Q: What does PBEsol+D3(BJ) give for orthorhombic AlGaSbBi in I212121, orthorhombic (remark: doubtful: it includes the strain energy of another functional's geometry)?
A: The ΔE_mix vs. I-42d Ga2SbBi and I-42d Al2SbBi is 4.632 meV per atom.